First-principles data

1. Bi4S3Te3 in P-1, neutral Bi interstitial, 30-atom cell: PBE+D3(BJ) largest shift of a host atom 0.513 Å